{"formula": "ordered TiTa0.5Nb0.5Bi", "sg": "P21/m", "case": "periodic 2/2 multilayer", "xc": "r2SCAN meta-GGA", "average distance from Nb to its 10 nearest neighbors [Å]": 2.997, "average distance from Ta to its 10 nearest neighbors [Å]": 2.993}